boron suboxide (01-12) (R-3m) covered by Nb3Pt(100) (Pm-3n) was studied in r2SCAN+rVV10 (remark: this method failed a lab check: work of separation), where its work of separation W_sep equals 4.44 J/m2.

Within r2SCAN+rVV10, Co2FeAl(110) (Fm-3m) covered by magnesium(0001) (P6_3/mmc), coincidence cell 2 is found to have a work of separation W_sep of 2.38 J/m2, a smallest cross-interface atomic separation of 2.48 Å and a work function difference (Mg minus Co2FeAl) of -1.01 eV.

Within r2SCAN+rVV10, Fm-3m MgO(100) on P-4m2 AlGaAs2(100) [zincblende (110)] is found to have a work of separation W_sep of 0.535 J/m2, a smallest cross-interface atomic separation of 1.88 Å and an interface dipole barrier of -2.32 eV.

Within r2SCAN+rVV10, distrontium silicide (100) (Pnma) covered by gold(111) (Fm-3m) (remark: this method failed a lab check: work of separation) is found to have a work of separation W_sep of 1.40 J/m2.

cobalt(100) (Fm-3m) covered by indium(001) (I4/mmm), coincidence cell 2 was studied in r2SCAN+rVV10, where its work of separation W_sep equals 2.29 J/m2, its smallest cross-interface atomic separation equals 2.58 Å and its work function difference (In minus Co) equals -0.427 eV.

titanium carbide (100) (Fm-3m) covered by scandium arsenide (100) (Fm-3m) was studied in r2SCAN+rVV10, where its work of separation W_sep equals 1.09 J/m2, its smallest cross-interface atomic separation equals 2.08 Å and its work function difference (ScAs minus TiC) equals -0.237 eV.

Within r2SCAN+rVV10, P63/mmc Ta2GaC(0001) on P63/mmc Mg(0001), fit 2 is found to have a work of separation W_sep of 3.01 J/m2, a smallest cross-interface atomic separation of 2.97 Å and a work function difference (Ta2GaC minus Mg) of 1.16 eV.

R-3m TlBiS2(0001) on R-3m GeSb2Te4(0001) was studied in r2SCAN+rVV10, where its work of separation W_sep equals 0.268 J/m2, its smallest cross-interface atomic separation equals 3.48 Å and its interface dipole barrier equals -0.117 eV.

Mn3Ga(100) (I4/mmm) covered by lithium(100) (Im-3m), coincidence cell 4 was studied in r2SCAN+rVV10, where its work of separation W_sep equals 1.82 J/m2, its smallest cross-interface atomic separation equals 2.62 Å and its work function difference (Li minus Mn3Ga) equals -1.42 eV.

Within r2SCAN+rVV10, RbSmSe2(10-14) (R-3m) covered by RbNdSe2(10-14) (R-3m) is found to have a work of separation W_sep of 0.911 J/m2, a smallest cross-interface atomic separation of 2.93 Å and an interface dipole barrier of -0.147 eV.

HfIr3(111) (Pm-3m) covered by rhodium(111) (Fm-3m) was studied in r2SCAN+rVV10, where its work of separation W_sep equals 5.63 J/m2, its smallest cross-interface atomic separation equals 2.65 Å and its work function difference (Rh minus HfIr3) equals 0.209 eV.

Within r2SCAN+rVV10, titanium dioxide (112) (I4_1/amd) covered by NbGa3(001) (I4/mmm) (remark: this method failed a lab check: work of separation) is found to have a work of separation W_sep of 1.43 J/m2.